Calculated properties

Q: What does HSE give for tetragonal W2NbRu2Cu [P4mm] (on the lattice of Ta2NbRu2Cu)?
A: The D(E) averaged from about 0.2 eV below to about 0.2 eV above EF is 0.611 states/eV per atom.

Task: estimate the BLYP result for monoclinic RuPSe [P2_1/c] (+2.25% biaxial strain in the (001) plane).
Answer: mean atomic volume 18.7 A^3/atom

Q: What does GGA-PBEsol give for monoclinic GaAlBiSb [Cc] (+3% shear strain between [001] and [010]) (remark: without LO-TO splitting)?
A: The top zone-centre optical mode is 304 cm^-1.

Task: estimate the PBEsol+SOC result for orthorhombic TiVNb2O8 [Immm].
Answer: magnetization M 0.22 μB per atom

Task: estimate the PET-OMAD-S (machine-learned potential) result for Sc3Te [Cmcm].
Answer: bulk elastic modulus 65 GPa

Q: What does GGA-PBEsol give for Y3Zr3SbAs5 [Cm]?
A: The heat of formation is -1.29 eV atom⁻¹.

Q: What does PET-OMAD-S (machine-learned potential) give for monoclinic Y3ZrTi2N6 [C2/m]?
A: The bulk elastic modulus is 218 GPa.

Task: estimate the GGA-PBEsol result for cubic TaZn7 [Fm-3m] (remark: without LO-TO splitting).
Answer: top zone-centre optical mode 221 cm^-1